Simulation summary

At the EAM (force field) level, Ni7Au (space group Fm-3m) shows a longitudinal wave velocity of the polycrystalline aggregate of 4.907 km s⁻¹, a v_t (polycrystal) of 2.531 km s⁻¹ and a Debye temperature from elastic constants of 372.3 K.

At the PBEsol level, tetragonal intermetallic HfRh2Co (space group P4/mmm) shows a longitudinal wave velocity of the polycrystalline aggregate of 5.356 km s⁻¹, a v_t (polycrystal) of 2.926 km s⁻¹ and a Debye temperature from elastic constants of 403.1 K.

According to PBEsol, monoclinic AlIn3P3Sb (space group Pm) has a longitudinal wave velocity of the polycrystalline aggregate of 4.727 km s⁻¹, a v_t (polycrystal) of 2.579 km s⁻¹ and a Debye temperature from elastic constants of 288.8 K.

According to r2SCAN, cubic cadmium tin selenide (Cd3SnSe4) (space group Pm-3m) has a longitudinal wave velocity of the polycrystalline aggregate of 4.017 km s⁻¹, a v_t (polycrystal) of 2.168 km s⁻¹ and a Debye temperature from elastic constants of 250.2 K.

At the SevenNet-0 (machine-learned potential) level, cubic Mg3GeO (space group Pm-3m) shows a longitudinal wave velocity of the polycrystalline aggregate of 6.380 km s⁻¹, a v_t (polycrystal) of 3.866 km s⁻¹ and a Debye temperature from elastic constants of 515.0 K.

According to MACE-MPA-0 (machine-learned potential), Ca3SbBr3 (space group Pm-3m) has a longitudinal wave velocity of the polycrystalline aggregate of 4.219 km s⁻¹, a v_t (polycrystal) of 2.482 km s⁻¹ and a Debye temperature from elastic constants of 255.5 K.

According to PBEsol, ZrNbAl3Ga (space group R3m) has a longitudinal wave velocity of the polycrystalline aggregate of 6.738 km s⁻¹, a v_t (polycrystal) of 4.047 km s⁻¹ and a Debye temperature from elastic constants of 526.7 K.

According to PBEsol, TaCoSi (space group Cmcm) has a longitudinal wave velocity of the polycrystalline aggregate of 6.234 km s⁻¹, a v_t (polycrystal) of 3.573 km s⁻¹ and a Debye temperature from elastic constants of 502.7 K.

According to PET-OMat-S (machine-learned potential), cubic intermetallic LaYAuPd (space group F-43m) has a longitudinal wave velocity of the polycrystalline aggregate of 3.015 km s⁻¹, a v_t (polycrystal) of 0.743 km s⁻¹ and a Debye temperature from elastic constants of 87.03 K.

According to PBEsol, Cd4Zn2SeS3Te2 (space group C2) has a longitudinal wave velocity of the polycrystalline aggregate of 3.890 km s⁻¹, a v_t (polycrystal) of 1.882 km s⁻¹ and a Debye temperature from elastic constants of 212.1 K.

At the rigid-ion Morse (force field) level, cubic Sr3SiO5 (space group P-43m) shows a longitudinal wave velocity of the polycrystalline aggregate of 5.230 km s⁻¹, a v_t (polycrystal) of 2.752 km s⁻¹ and a Debye temperature from elastic constants of 360.2 K.

At the HSE06 level, rhombohedral intermetallic Hf3Nb3Au2 (space group R32) shows a longitudinal wave velocity of the polycrystalline aggregate of 4.551 km s⁻¹, a v_t (polycrystal) of 2.513 km s⁻¹ and a Debye temperature from elastic constants of 313.2 K.

According to PBEsol, K2Au2SeS3 (space group Amm2) has a longitudinal wave velocity of the polycrystalline aggregate of 2.813 km s⁻¹, a v_t (polycrystal) of 1.513 km s⁻¹ and a Debye temperature from elastic constants of 172.1 K.

According to PBEsol, monoclinic Ta2V2CN (space group Pm) has a longitudinal wave velocity of the polycrystalline aggregate of 6.254 km s⁻¹, a v_t (polycrystal) of 3.498 km s⁻¹ and a Debye temperature from elastic constants of 506.6 K.

At the PBEsol level, Fe6Sn3Si2Ge (space group Immm) shows a longitudinal wave velocity of the polycrystalline aggregate of 5.092 km s⁻¹, a v_t (polycrystal) of 1.844 km s⁻¹ and a Debye temperature from elastic constants of 266.9 K.

At the SevenNet-0 (machine-learned potential) level, cubic nickel germanide (NiGe2) (space group Fm-3m) shows a longitudinal wave velocity of the polycrystalline aggregate of 4.160 km s⁻¹, a v_t (polycrystal) of 1.556 km s⁻¹ and a Debye temperature from elastic constants of 209.4 K.